With r2SCAN+U+rVV10, we obtain for BaHO₂V [P4/mmm, tetragonal] an atomic volume of 12.4 Å^3/atom. With evGW0, we obtain for Li₂O₄TiZn [P2₁, monoclinic] a calculated E_gap of 6.96 eV. With r2SCAN+rVV10, we obtain for CsTl2BiBr6 [P21] a formation energy of -1.12 eV atom⁻¹. With r2SCAN, we obtain for LiBe3H7 [C2] a net magnetic moment μ of 0.00 Bohr magnetons per atom. With r2SCAN, we obtain for AgMn2FeSe4 [Pmn21] a volumetric mass density of 5.00 g/cm³, a decomposition energy ΔEd (compound minus competing phases) of -2 meV/atom and an atomisation energy per atom of 3.64 eV atom⁻¹. Calculations on NaIn4Br5 [Amm2] with HSE06 yield a calculated lowest direct bandgap of 1.97 eV. Calculations on Cu3Au-type Pt₃Sn with PBE yield an incompressibility of 198 GPa. Calculations on Mn2As [P4/nmm] with r2SCAN yield a volumetric mass density of 6.52 g/cm³, a decomposition energy ΔEd (compound minus competing phases) of -19 meV/atom, an atomisation energy per atom of 3.47 eV atom⁻¹ and a density of states at the Fermi energy of 0.42 per eV per atom. With r2SCAN+rVV10, we obtain for CsPd2Sb2 [C2/m] an atomic volume of 29.7 Å^3/atom. Calculations on C₄Cl₈N₂ [C2/m, monoclinic] with r2SCAN+D4 yield an atomic volume of 24.0 Å^3/atom. Calculations on Cl₄GdLi [I4₁/a, tetragonal] with r2SCAN+rVV10 yield a largest atom-resolved magnetic moment of 6.97 μ_B, a saturation magnetization of 0.60 T and an energy by which FM order is favored over the best competing order of 0.0 meV per magnetic atom. With scattering in proportion to the density of states in r2SCAN with spin-orbit coupling, we obtain for Sb₂Sn₂Sr [R3̄m, rhombohedral] (temperature: 300, doping: 20) a Seebeck coefficient at 300 K and an electron concentration of 10²⁰ cm⁻³ with a scattering rate proportional to the density of states of -50 μV K⁻¹ and a p-type Seebeck coefficient S (10²⁰ cm⁻³, 300 K, DOS-proportional scattering) of 18 μV K⁻¹.